First-principles data

| Formula | Symmetry | System | Functional | Remark | Result |
|---|---|---|---|---|---|
| rutile-type WO₂ (001) surface | - | 6.7 Å film | DFT (PBE) | doubtful: it includes the strain energy of another functional's geometry | specific surface energy 1.6 J/m² |
| MgIn intermetallic | P4/mmm | (110) facet, 13.7 Å film | PET-MAD-S 1.6 (machine-learned potential) | - | specific surface energy 0.6 J/m² |
| cobalt nickel silicide (CoNi₂Si₆) | Immm | - | DFT (PBEsol) | - | a-axis length 3.779 Å; b 5.350 Å; cell length c 11.32 Å |
| hafnium zirconium nitride (Hf₂Zr₃N₅) | C2/m | Hᵢ× center, 30-atom cell, from the pure elements | DFT (PBE) | doubtful: it includes the strain energy of another functional's geometry | ΔE_f 1.4 eV |